## amorphous HfO2 with 6.7 × 10¹⁴ F atoms/cm², MoO2Cl2 adsorbed, cell footprint 1.19 nm²
HSE06-D3(BJ)//r2SCAN+rVV10 results
remark: not checked against measurements; includes a rearrangement of the surface; one patch of a glass that a learned potential made; the slab has a lower form
energy change on adsorption of the intact molecule (negative if bound): -1.76 eV

## pristine TiN(100), tricarbonyl(1,3-cyclohexadiene)ruthenium adsorbed on a full inhibitor layer of ethanol (bound by EtOH → C2H5O* + ½ H2; 6.7 per nm²), cell footprint 1.78 nm²
transition-state theory on optB88-vdW//r2SCAN+rVV10 results
remark: not checked against measurements; its electronic state is in doubt; with estimated vibrations
log10 of the molecular desorption rate constant in s⁻¹ at 150 °C: 12.2

## clean (111) surface of copper, reaction [C6H6N]* + Si2Cl6 → Cl* + [C6H6N]Si(SiCl3)Cl2 at a full inhibitor layer of aniline (bound by aniline → C6H6N* + ½ H2; 5.4 per nm²), less one molecule per cell,, cell footprint 1.48 nm²
r2SCAN+rVV10 results
remark: not checked against measurements; a higher saddle may lie on the way; a lower path may exist; from a constrained structure, not a true saddle; the top may be a constrained point on the way into the layer
ETS relative to the separated reactants: 2.27 eV

## Cl-terminated α-cristobalite SiO2(101) (4.9 Cl/nm²), reaction MoOCl4 → MoOCl4* (with its Mo=O added across a bond of the surface's Si, which opens), cell footprint 1.63 nm²
ωB97M-V//r2SCAN+rVV10 results
remark: not checked against measurements
reaction energy before product desorption, relative to the separated reactants: 1.81 eV

## clean (0001) surface of ruthenium, reaction Ru(tmm)(CO)3 → C7H5O3Ru* + H* (by C-H scission; Ru(tmm)(CO)3 = tricarbonyl(trimethylenemethane)ruthenium) at a full inhibitor layer of diethyl disulfide (bound by Et2S2 → 2 C2H5S*; 2.5 per nm²), cell footprint 1.57 nm²
r2SCAN+rVV10 results
remark: not checked against measurements; an unconfirmed saddle; the inhibitors move aside, over an unknown barrier
ETS relative to the separated reactants: 0.68 eV
activation energy Ea referenced to the adsorbed state: 1.09 eV
transition-state destabilization by the inhibitor (positive if raised), inhibited minus uninhibited surface at their respective best sites: 4.31 eV

## clean (110) surface of tungsten, reaction C6H18NSi2* → CH2* + C5H16NSi2* at a full inhibitor layer of hexamethyldisilazane (bound by SiMe3(NHSiMe3) → Si2C6H18N* + ½ H2; 2.0 per nm²), cell footprint 1.48 nm²
transition-state theory on optB88-vdW//r2SCAN+rVV10 results
remark: r2SCAN+rVV10 missed its lab check on layers' densities and losses; faster ways of decomposing weren't searched; some of the layer's molecules broke further as it was packed; the product can fall back, so it assumes a further step that takes 1 s; the products may lie far above their lowest places; with estimated vibrations
base-10 logarithm of the per-site net rate in s⁻¹ at 150 °C, assuming no competing reactions: -0.3
base-10 logarithm of the per-site net rate in s⁻¹ at 250 °C, assuming no competing reactions: -0.4
base-10 logarithm of the per-site net rate in s⁻¹ at 350 °C, assuming no competing reactions: -0.4
base-10 logarithm of the per-site net rate in s⁻¹ at 450 °C, assuming no competing reactions: -0.5